| Formula | Symmetry | Case | Functional | Heat of solution of Ba [eV] | Heat of solution of Ba at saturation [eV] | Change of volume by one atom of Ba [Å³] |
|---|---|---|---|---|---|---|
| ordered Hf$_{0.25}$Zr$_{0.75}$C | Pm$\bar{3}$m | Ba as a dilute alloying solute | r²SCAN | 6.85 | 7.07 | 16.3 |